Pm-3m VTc(110) on Fd-3m Ca2Nb2O7(110)
functional: r2SCAN+rVV10
remark: this method failed a lab check: work of separation
interfacial work of separation: 1.19 J m⁻²

Si(100) covered by LaScO3(001), lattice match 2
functional: r2SCAN+rVV10 with HSE06 band edges
valence band step from Si to LaScO3: -3.84 eV
conduction band step from Si to LaScO3: 0.879 eV
lab value: the interface of Si with LaScO3: valence band offset = 2.5 eV (Si's edge is the higher, film, internal photoemission); the interface of Si with LaScO3 (amorphous): conduction band offset = 2 eV (LaScO3's edge is the higher, film, internal photoemission and photoconductivity)